DFT results

At the r2SCAN+rVV10 level, the band of the antisymmetric N-C stretch of CH2 bonded to C and N (mixed with the skeletal bend at CH2 bonded to two C; 2 modes per cell) at the reacting site after the step O-H* + SiMe3(NC4H8) → O-SiMe2(NC4H8)* + CH4 on a-SiO2 terminated by OH at an areal density of 4.1 nm⁻² (lateral cell size 1.5 nm²) (remark: one small patch, and a learned potential made the glass; the product may have lower forms) shows a mean bond distance of the stretching bonds of 1.496 Å, a longitudinal interatomic force constant (Cartesian IFC) of the bond of 14.0 eV/Å² and a proportion of the band due to the named motion of 22 %.